{"formula": "Ru (ruthenium)", "sg": "P63/mmc", "case": "ordered alloy with zinc at a site fraction x = 1/16 on the ruthenium sublattice, neutral Ru15Zn cell of symmetry P-6m2, in tension along [0001], other stresses relaxed", "xc": "RPBE", "remark": "not checked against measurements; earlier instabilities weren't tested; the pure host has one before its peak", "ideal tensile strength σ_ideal at the first Cauchy stress maximum [GPa]": 28.0, "nominal tensile strain at the stress maximum [%]": 12.5, "change in ideal tensile strength relative to the pure host [%]": -29.6}
{"formula": "alpha-quartz silica", "sg": "P3221", "case": "Ga–K complex (Ga(Si)–K(i)), charge +1, spin 1/2, about C1 symmetry", "xc": "HSE06", "remark": "HSE06, which gave the structure, may spread the hole too far", "integrated spin density summed over all Ga sites [electrons]": -0.01, "integrated spin density summed over all K sites [electrons]": 0.00, "integrated spin density summed over all O sites [electrons]": 1.02, "integrated spin density summed over all Si sites [electrons]": -0.01}